DFT results

Calculations on the decomposition of surface-bound CH2CHCHCH2 to surface-bound CH2CHCHCH and hydrogen adatom on Ru(10-11) with RPBE//rev-vdW-DF2 (remark: not checked against measurements) yield a reaction energy (each species adsorbed separately) of -0.28 eV.
Calculations on the reaction HfCl4 → HfCl3* + Cl* at a full inhibitor layer of ethanol (bound by EtOH → C2H5O* + ½ H2; 5.9 per nm²), less one molecule per cell, on clean Mo(110) (1.54 nm² periodic slab model) with r²SCAN+rVV10 (remark: not checked against measurements; the inhibitors move aside, over an unknown barrier; the reference layer relaxed to a lower form) yield a reaction energy (from the separated reactants to the adsorbed products) of -0.97 eV.